DFT results

| compound | system | functional | remark | result |
|---|---|---|---|---|
| amorphous phase of In-Ga-Zn-O with 3:1:1 cation stoichiometry | In atom (with a share of the trapped electrons; neighbours O at 2.15, 2.17, 2.23, 2.32 and 2.33 Å; nearest metal Ga at 3.03 Å; 1.99 Å from the defect) at an O vacancy with one H 2.2 Å away (charge -1; as H on metal; the missing O was bonded to 4 In; the metals nearest to the vacant site are In at 1.8 Å, In at 2.0 Å, In at 2.4 Å, In at 2.6 Å and In at 3.7 Å) | r2SCAN meta-GGA | such values missed their lab check, which had only other elements; a learned potential made the glass; it may ionize in a larger cell; metals trap two of the electrons, and in HSE06 such forms are almost never as stable as charge +1 | quadrupole coupling C_Q of ¹¹⁵In 64 MHz; field-gradient asymmetry η 0.53 |
| amorphous phase of In-Ga-Zn-O with 2:1:2 cation stoichiometry | In atom (bonded to 5 O at 2.08 to 2.57 Å), quenched, defect-free, sample ID 6 | HSE06 on r2SCAN geometries | such values missed their lab check, which had only other elements; a learned potential made the glass; the sign means little, as η is near 1 | quadrupole coupling C_Q of ¹¹⁵In 262 MHz |
| amorphous phase of In-Ga-Zn-O with 4:1:1 cation stoichiometry | In atom (bonded to 6 O at 2.09 to 2.26 Å), quenched, defect-free, sample ID 7 | r2SCAN meta-GGA | such values missed their lab check, which had only other elements; a learned potential made the glass | quadrupole coupling C_Q of ¹¹⁵In 139 MHz; field-gradient asymmetry η 0.60 |
| In2O3 in the amorphous phase | In atom (bonded to 6 O at 2.07 to 2.37 Å), quenched, defect-free, sample ID 6 | r2SCAN meta-GGA | such values missed their lab check, which had only other elements; a learned potential made the glass | quadrupole coupling C_Q of ¹¹⁵In -123 MHz; field-gradient asymmetry η 0.64 |
| amorphous In-Ga-O with In:Ga = 1:1 | In atom (bonded to 5 O and 1 H; to 5 O without the defect; 1.99 Å from the defect) at an O vacancy holding one H (charge -1; as H on metal; the missing O was bonded to 1 In and 2 Ga; nearest metals Ga at 1.6 Å, Ga at 1.6 Å, In at 2.3 Å, In at 3.4 Å and Ga at 3.6 Å) | r2SCAN meta-GGA | such values missed their lab check, which had only other elements; a learned potential made the glass; metals trap two of the electrons, and in HSE06 such forms are almost never as stable as charge +1 | quadrupole coupling C_Q of ¹¹⁵In -273 MHz; field-gradient asymmetry η 0.59 |
| amorphous In-Zn-O with In:Zn = 5:1 | In atom (bonded to 5 O; to 6 O without the defect; 2.38 Å from the defect) at an O vacancy (charge +2; the missing O was bonded to 3 In; nearest metals In at 2.3 Å, In at 2.4 Å, In at 2.4 Å, In at 3.2 Å and In at 3.5 Å) | LAK on r2SCAN geometries | such values missed their lab check, which had only other elements; a learned potential made the glass | quadrupole coupling C_Q of ¹¹⁵In 218 MHz |
| amorphous In-Ga-Zn oxide (In:Ga:Zn = 10:1:1) | In atom (bonded to 5 O; 3.83 Å from the defect) at interstitial H (charge +1; as a hydroxyl; nearest metals In at 2.8 Å, In at 2.9 Å, In at 2.9 Å, In at 3.0 Å and In at 3.0 Å) | r2SCAN meta-GGA | such values missed their lab check, which had only other elements; a learned potential made the glass; includes a lasting rearrangement of the glass | quadrupole coupling C_Q of ¹¹⁵In 259 MHz; field-gradient asymmetry η 0.36 |
| amorphous phase of In-Ga-Zn-O with 2:2:1 cation stoichiometry | In atom (with a share of the trapped electrons; neighbours O at 2.07, 2.26, 2.37 and 2.56 Å; nearest metal In at 2.82 Å; 3.34 Å from the defect) at interstitial H (charge -1; as a hydroxyl; nearest metals In at 2.6 Å, Ga at 2.7 Å, In at 2.8 Å, Ga at 2.8 Å and In at 2.8 Å) | LAK on r2SCAN geometries | such values missed their lab check, which had only other elements; a learned potential made the glass; metals trap two of the electrons, and in HSE06 such forms are almost never as stable as charge +1; includes a lasting rearrangement of the glass | quadrupole coupling C_Q of ¹¹⁵In -421 MHz; field-gradient asymmetry η 0.53 |
| amorphous In-Zn-O with In:Zn = 1:2 | In atom (bonded to 5 O; to 6 O without the defect; 2.55 Å from the defect) at an O vacancy (charge +2; the missing O was bonded to 3 In and 1 Zn; nearest metals In at 2.2 Å, Zn at 2.2 Å, In at 2.5 Å, In at 2.5 Å and Zn at 3.2 Å) | HSE06 on r2SCAN geometries | such values missed their lab check, which had only other elements; a learned potential made the glass; includes a lasting rearrangement of the glass; the sign means little, as η is near 1 | quadrupole coupling C_Q of ¹¹⁵In 282 MHz |
| amorphous In-Ga-O with In:Ga = 3:1 | In atom (bonded to 5 O; 2.79 Å from the defect) at an O vacancy (charge 0; the missing O was bonded to 3 In; nearest metals In at 1.6 Å, In at 2.2 Å, In at 2.6 Å, In at 2.8 Å and Ga at 3.0 Å) | HSE06 on r2SCAN geometries | such values missed their lab check, which had only other elements; a learned potential made the glass | quadrupole coupling C_Q of ¹¹⁵In 208 MHz |
| amorphous In-Ga oxide (In:Ga = 1:5) | In atom (bonded to 6 O at 2.09 to 2.52 Å), defect-free, quenched sample 5 | r2SCAN meta-GGA | such values missed their lab check, which had only other elements; a learned potential made the glass | quadrupole coupling C_Q of ¹¹⁵In 243 MHz; field-gradient asymmetry η 0.24 |
| amorphous In-Zn-O with In:Zn = 1:1 | In atom (with a share of the trapped electrons; neighbours O at 2.12, 2.13, 2.14 and 2.24 Å; nearest metal Zn at 2.66 Å; 3.12 Å from the defect) at interstitial H (charge -1; as a hydroxyl; nearest metals In at 2.5 Å, In at 2.7 Å, In at 2.8 Å, In at 2.8 Å and In at 3.1 Å) | HSE06 on r2SCAN geometries | such values missed their lab check, which had only other elements; a learned potential made the glass; it may ionize in a larger cell; metals trap two of the electrons, and in HSE06 such forms are almost never as stable as charge +1 | quadrupole coupling C_Q of ¹¹⁵In -142 MHz; field-gradient asymmetry η 0.70 |
| amorphous In-Ga-Zn oxide (In:Ga:Zn = 2:3:1) | In atom (bonded to 5 O; to 4 O without the defect; 1.99 Å from the defect) at an O vacancy (charge +2; the missing O was bonded to 1 In and 2 Ga; nearest metals Ga at 1.9 Å, In at 2.0 Å, Ga at 2.2 Å, In at 2.9 Å and Ga at 3.6 Å) | r2SCAN meta-GGA | such values missed their lab check, which had only other elements; a learned potential made the glass; includes a lasting rearrangement of the glass; the sign means little, as η is near 1 | quadrupole coupling C_Q of ¹¹⁵In 201 MHz; field-gradient asymmetry η 0.91 |
| amorphous In-Zn-O with In:Zn = 2:1 | In atom (bonded to 5 O at 2.02 to 2.21 Å), quenched, defect-free, sample ID 6 | r2SCAN meta-GGA | such values missed their lab check, which had only other elements; a learned potential made the glass | quadrupole coupling C_Q of ¹¹⁵In 168 MHz; field-gradient asymmetry η 0.74 |
| amorphous In-Ga-Zn oxide (In:Ga:Zn = 3:2:1) | In atom (bonded to 6 O at 2.04 to 2.54 Å), defect-free, quenched sample 3 | r2SCAN meta-GGA | such values missed their lab check, which had only other elements; a learned potential made the glass | quadrupole coupling C_Q of ¹¹⁵In -173 MHz; field-gradient asymmetry η 0.87 |
| amorphous In-Ga-O with In:Ga = 2:1 | In atom (bonded to 5 O; 3.08 Å from the defect) at an O vacancy holding one H (charge -1; as H on metal; the missing O was bonded to 2 In and 1 Ga; nearest metals Ga at 1.6 Å, In at 1.9 Å, In at 2.4 Å, In at 3.1 Å and Ga at 3.1 Å) | HSE06 on r2SCAN geometries | such values missed their lab check, which had only other elements; a learned potential made the glass; metals trap two of the electrons, and in HSE06 such forms are almost never as stable as charge +1 | quadrupole coupling C_Q of ¹¹⁵In -189 MHz |
| amorphous In-Zn oxide (In:Zn = 1:3) | In atom (with a share of the trapped electrons; neighbours O at 2.19, 2.27, 2.28 and 2.29 Å; nearest metal Zn at 2.55 Å; 2.57 Å from the defect) at interstitial H (charge -1; as a hydroxyl; nearest metals In at 2.6 Å, Zn at 2.7 Å, In at 2.7 Å, Zn at 2.9 Å and Zn at 2.9 Å) | HSE06 on r2SCAN geometries | such values missed their lab check, which had only other elements; a learned potential made the glass; it may ionize in a larger cell; metals trap two of the electrons, and in HSE06 such forms are almost never as stable as charge +1; includes a lasting rearrangement of the glass | quadrupole coupling C_Q of ¹¹⁵In -317 MHz; field-gradient asymmetry η 0.46 |
| amorphous phase of In-Ga-Zn-O with 5:1:6 cation stoichiometry | In atom (bonded to 5 O; 2.85 Å from the defect) at interstitial H (charge +1; as a hydroxyl; nearest metals Ga at 2.6 Å, In at 2.7 Å, In at 2.8 Å, In at 2.9 Å and Zn at 3.3 Å) | r2SCAN meta-GGA | such values missed their lab check, which had only other elements; a learned potential made the glass | quadrupole coupling C_Q of ¹¹⁵In 125 MHz; field-gradient asymmetry η 0.54 |
| amorphous phase of In-Ga-Zn-O with 2:1:1 cation stoichiometry | In atom (bonded to 5 O; to 6 O without the defect; 2.69 Å from the defect) at an O vacancy (charge +2; the missing O was bonded to 1 In, 2 Ga and 1 Zn; nearest metals Ga at 2.1 Å, Ga at 2.3 Å, In at 2.7 Å, Ga at 3.0 Å and Zn at 3.0 Å) | r2SCAN meta-GGA | such values missed their lab check, which had only other elements; a learned potential made the glass; includes a lasting rearrangement of the glass | quadrupole coupling C_Q of ¹¹⁵In 266 MHz; field-gradient asymmetry η 0.51 |
| amorphous phase of In-Ga-Zn-O with 4:2:3 cation stoichiometry | In atom (with a share of the trapped electrons; neighbours O at 2.15, 2.17, 2.18, 2.22 and 2.38 Å; nearest metal In at 3.16 Å; 1.99 Å from the defect) at an O vacancy holding one H (charge -1; as H on metal; the missing O was bonded to 3 In and 1 Zn; nearest metals In at 2.0 Å, In at 2.0 Å, Zn at 2.3 Å, In at 2.7 Å and Zn at 3.2 Å) | HSE06 on r2SCAN geometries | such values missed their lab check, which had only other elements; a learned potential made the glass; it may ionize in a larger cell; metals trap two of the electrons, and in HSE06 such forms are almost never as stable as charge +1 | quadrupole coupling C_Q of ¹¹⁵In 180 MHz; field-gradient asymmetry η 0.40 |
| amorphous In-Ga-Zn oxide (In:Ga:Zn = 3:1:2) | In atom (bonded to 6 O; 3.81 Å from the defect) at an O vacancy (charge +2; the missing O was bonded to 2 In, 1 Ga and 1 Zn; nearest metals In at 2.0 Å, Ga at 2.1 Å, In at 2.6 Å, Zn at 2.8 Å and Zn at 3.2 Å) | HSE06 on r2SCAN geometries | such values missed their lab check, which had only other elements; a learned potential made the glass; includes a lasting rearrangement of the glass; the sign means little, as η is near 1 | quadrupole coupling C_Q of ¹¹⁵In 166 MHz |
| amorphous In-Zn-O with In:Zn = 1:5 | In atom (bonded to 5 O and 1 H; to 6 O without the defect; 2.00 Å from the defect) at an O vacancy holding one H (charge +1; as H on metal; the missing O was bonded to 2 In and 1 Zn; nearest metals Zn at 2.0 Å, In at 2.1 Å, In at 2.5 Å, Zn at 2.8 Å and Zn at 3.2 Å) | HSE06 on r2SCAN geometries | such values missed their lab check, which had only other elements; a learned potential made the glass | quadrupole coupling C_Q of ¹¹⁵In -161 MHz |
| amorphous In-Ga-O with In:Ga = 1:2 | In atom (bonded to 5 O; to 6 O without the defect; 3.31 Å from the defect) at interstitial H (charge -1; as a hydroxyl; nearest metals Ga at 2.3 Å, Ga at 2.4 Å, Ga at 2.6 Å, Ga at 3.0 Å and In at 3.3 Å) | LAK on r2SCAN geometries | such values missed their lab check, which had only other elements; a learned potential made the glass; metals trap two of the electrons, and in HSE06 such forms are almost never as stable as charge +1 | quadrupole coupling C_Q of ¹¹⁵In 327 MHz |
| InGaZnO4 (amorphous, quench rate = 3 K/ps) | In atom (bonded to 5 O; 2.62 Å from the defect) (the higher in coupling of 2 such) at interstitial H (charge +1; as a hydroxyl; nearest metals In at 2.6 Å, In at 2.6 Å, In at 2.6 Å, Zn at 2.7 Å and Zn at 3.0 Å) | HSE06 on r2SCAN geometries | such values missed their lab check, which had only other elements; a learned potential made the glass | quadrupole coupling C_Q of ¹¹⁵In -222 MHz |
| amorphous phase of In-Ga-Zn-O with 5:1:3 cation stoichiometry | In atom (bonded to 6 O; to 5 O without the defect; 3.89 Å from the defect) at an O vacancy holding two H (charge +2; as one H on metal and a hydroxyl; the missing O was bonded to 2 In and 2 Zn; nearest metals In at 1.9 Å, Zn at 2.1 Å, Zn at 2.2 Å, In at 2.6 Å and Zn at 3.7 Å) | HSE06 on r2SCAN geometries | such values missed their lab check, which had only other elements; a learned potential made the glass | quadrupole coupling C_Q of ¹¹⁵In 365 MHz |